DFT-PBEsol run on AgAuO₂ (space group Cmcm), in the NaAuO₂ lattice finished: calculated band gap = 0.00 eV
HSE06+D3 run on Xe (space group Fm-3m), started as fcc finished: calculated band gap = 7.38 eV; vs lab value: Xe (solid): band gap 9.28 eV (Wannier exciton series limit, exciton absorption spectra)